Computed values

1. Pd3NiSb8 (R-3), (0001) surface, 7.4 Å film: PBEsol WF 4.33 eV
2. orthorhombic NiCu$_3$O$_6$ (Cmmm, #65), point defect Mn$_\text{Cu}$ (site 1 of 2), 1 of 9 replaced: HSE06 (remark: doubtful: the cell isn't fully relaxed) near-Fermi-level density of states (DOS, window half-width ≈ 0.4 eV) 0.004 states/eV per atom, cell spin magnetic moment 15 μB, maximum local spin moment 3.361 μB
3. orthorhombic Na$_2$CdCl$_4$ (Cmmm, #65): SCAN+rVV10 volume 23.6 Å^3/atom
4. cubic Y$_6$In$_2$O (Fm-3m, #225): rev-vdW-DF2 near-Fermi-level density of states (DOS, window half-width ≈ 0.4 eV) 0.900 states/eV per atom
5. tetragonal TiPtPdAu (I-4m2, #119): LDA near-Fermi-level density of states (DOS, window half-width ≈ 0.2 eV) 0.413 states/eV per atom, Fermi velocity averaged over the Fermi surface 4.602 10⁵ m/s
6. cubic tellurium (Pm-3m, #221), point defect Sb$_\text{Te}$, 1 of 64 replaced: r²SCAN+rVV10 (remark: doubtful) substitutional energy -0.11 eV
7. trigonal HfZrTiSe$_6$ (P312, #149): r²SCAN (remark: doubtful: it includes the strain energy of another functional's geometry) mixing energy relative to Hf$_2$TiSe$_6$ and Zr$_2$TiSe$_6$ in the P-31m structure 0.260 meV per atom
8. tetragonal Ca$_4$FeO$_5$ (I4/m, #87), (0 0 1) face, t$_{film}$ = 9.4 Å: r²SCAN (remark: doubtful: the run may have ended in a false, metastable or unconverged electronic or spin state) WF 1.79 eV